First-principles data

DFT (r2SCAN) gives trigonal CaSn2Sb2 [P-3m1, #164] a formation enthalpy of -0.24 eV atom⁻¹.
PET-OMAD-S (machine-learned potential) gives Al3NAs2 [I-4m2] a formation enthalpy of -0.50 eV atom⁻¹.
DFT-PBEsol predicts that trigonal B2AlP2Sb [P3m1, #156] has a formation enthalpy of 0.02 eV atom⁻¹.
MS2 predicts that cubic TiAg2In [Fm-3m, #225] (remark: doubtful: it includes the strain energy of another functional's geometry) has a formation enthalpy of -0.07 eV atom⁻¹.
SevenNet-0 (machine-learned potential) predicts that Ti3ZrN4 [P-6m2] has a formation enthalpy of -1.66 eV atom⁻¹.
SevenNet-l3i5 (machine-learned potential) predicts that TiNb2CN2 [P-6m2] has a formation enthalpy of -0.86 eV atom⁻¹.
PET-OMAD-S (machine-learned potential) gives tetragonal ordered Ta0.5Nb0.5B [P4/mmm, #123] a formation enthalpy of -0.61 eV atom⁻¹.
DFT-PBE gives hexagonal CdCuSi [P63/mmc, #194] (remark: doubtful: it includes the strain energy of another functional's geometry) a formation enthalpy of 0.25 eV atom⁻¹.
PET-MAD-S 1.6 (machine-learned potential) gives tetragonal Cd2HgS2Se [I-4m2, #119] a formation enthalpy of -0.60 eV atom⁻¹.
DFT (LDA) gives trigonal BeZn2S3 [P3m1, #156] a formation enthalpy of -0.97 eV atom⁻¹.
DFT-PBEsol predicts that rhombohedral NaTlSe2 [R-3m, #166] has a formation enthalpy of -0.52 eV atom⁻¹.
PBE+rVV10L predicts that orthorhombic TaVN2 [Pmm2, #25] has a formation enthalpy of -1.21 eV atom⁻¹.
DFT-PBEsol gives hexagonal LaAuGe [P63mc, #186] a formation enthalpy of -0.90 eV atom⁻¹.
DFT-PBE gives TaRuN [P4/nmm] a formation enthalpy of -0.56 eV atom⁻¹.
r²SCAN+rVV10 predicts that NbMo5Pt2 [P-4m2] (remark: doubtful: it includes the strain energy of another functional's geometry) has a formation enthalpy of -0.17 eV atom⁻¹.
LAK predicts that ilmenite CdSnO3 [R-3] (remark: doubtful: it includes the strain energy of another functional's geometry) has a formation enthalpy of -1.80 eV atom⁻¹.